Simulation summary

According to r2SCAN+rVV10, monoclinic Ra2MgCl6 [P2_1/c] has a mean on site force constant (Ra) of 55 N/m, a mean on site force constant (Mg) of 116 N/m and a mean on site force constant (Cl) of 60 N/m.